Calculated properties

Pd3Pt3GeSi2 (Amm2, No. 38) was studied in PBEsol, where its longest distance from Pd to its first shell of neighbours equals 2.838 Å.